At the hybrid DFT (HSE06) level, orthorhombic KTlSe<sub>3</sub> (Cmc2<sub>1</sub>) shows a theoretical bandgap energy of 1.20 eV.